Simulation summary

Within B3LYP-D4/C-PCM, the transition state in the aqueous cleavage of the Zr-N bond of ZrF3-NH2 (a cluster model of the oxidised surface of a nitride of Zr) by acid hydrolysis with H3O⁺ (3 further explicit waters, etchant at 1 mol/L, hydrolysis; at this point: Zr-N breaks and H transfer) is found to have an internuclear distance of the scissile Zr–N bond to the leaving group of 3.029 Å and a magnitude of the imaginary frequency ν‡ of 153 cm^-1.